First-principles data

| compound | space group | functional | high-frequency dielectric constant ε∞ | frequency of the softest optical mode at the Brillouin-zone center [cm^-1] | highest phonon frequency at Γ with the non-analytical term correction [cm^-1] |
|---|---|---|---|---|---|
| sodium silicide | P-43n, cubic | r2SCAN | 7.92 | 46 | 502 |